DFT results

clean Ta(110), Cl atom (bonded to 3 Ta of the surface) of reacted AlMe2Cl (split into C2H5Al (on Ta), H (on Ta) and Cl (on Ta)), coverage 0.81 per nm² by r2SCAN on r2SCAN+rVV10 geometries (remark: other products may be lower) => ground-state q_Bader(Cl) -0.74 e, final-state Bader charge of Cl, including the core-hole charge -0.18 e, extra electrons in the adsorbate's Bader volumes with the core hole relative to the ground state (overestimate of charge transfer) 0.52
Ru(0001)-(2×2) with 0.25 ML of O in hcp sites, Cl atom (in CH3ClSi; bonded to Si, and to Ru of the surface) of reacted SiMeCl3 (split into CH3ClSi (on O and Ru) and 2 × Cl (on Ru)), coverage 0.99 per nm² by r2SCAN on r2SCAN+rVV10 geometries (remark: other products may be lower) => ground-state q_Bader(Cl) -0.66 e, final-state Bader charge of Cl, including the core-hole charge -0.06 e, extra electrons in the adsorbate's Bader volumes with the core hole relative to the ground state (overestimate of charge transfer) 0.66
bare monoclinic HfO2(-111), Cl atom (bonded to Cl, and to Hf of the surface) of intact adsorbed Cl2, coverage 0.76 per nm² by r2SCAN on r2SCAN+rVV10 geometries (remark: at best metastable, as a reacted form is lower) => ground-state q_Bader(Cl) -0.04 e
bare Si(100), with buckled dimers (p(2×2)), Cl atom (bonded to Si of the surface) of the adsorbed product of the step SiCl3* → SiCl2* + Cl* (earlier: Si2Cl6 dissociates at its bond to SiCl3; SiCl3 = trichlorosilyl), coverage 0.85 per nm² by r2SCAN on r2SCAN+rVV10 geometries (remark: the product may have lower forms) => ground-state q_Bader(Cl) -0.76 e, final-state Bader charge of Cl, including the core-hole charge -0.03 e, extra electrons in the adsorbate's Bader volumes with the core hole relative to the ground state (overestimate of charge transfer) 0.15
clean Al(111), Cl atom (bonded to Si; one of 4 alike) of intact adsorbed Si2Cl6, coverage 0.91 per nm² by r2SCAN on r2SCAN+rVV10 geometries (remark: partly dissociated, with a bond stretched by over 18%; at best metastable, as a reacted form is lower) => ground-state q_Bader(Cl) -0.73 e, CLS_max − CLS_min for Cl 2p3/2 over like atoms (initial state) 0.30 eV
4H-SiC in P63mc, Cl on C's site, 4H polytype, charge +1, on the C site with 4 Si at 1.88 to 1.90 Å, atom: Cl with 4 Si at 2.25 to 2.62 Å, part of the defect by r2SCAN meta-GGA (remark: the ground state's spin is unsure) => Cl Bader charge q (ground state) -0.91 e
bare GaN(10-10) surface, Cl atom (bonded to Ga of the surface) of reacted SiCl4 (split into Cl3Si (on Ga and N) and Cl (on Ga)), coverage 1.01 per nm² by r2SCAN on r2SCAN+rVV10 geometries (remark: other products may be lower) => ground-state q_Bader(Cl) -0.61 e, final-state Bader charge of Cl, including the core-hole charge 0.08 e, extra electrons in the adsorbate's Bader volumes with the core hole relative to the ground state (overestimate of charge transfer) 0.26
trimethylsilylated α-cristobalite SiO2(101) (2.4 OSiMe3/nm², 2.4 OH/nm²), Cl atom (bonded to Si; accepting an H bond from O; one of 2 alike) of intact adsorbed SiCl2, coverage 0.61 per nm² by r2SCAN on r2SCAN+rVV10 geometries (remark: one of several forms of this termination; at best metastable, as a reacted form is lower) => ground-state q_Bader(Cl) -0.76 e, final-state Bader charge of Cl, including the core-hole charge -0.01 e, extra electrons in the adsorbate's Bader volumes with the core hole relative to the ground state (overestimate of charge transfer) 0.14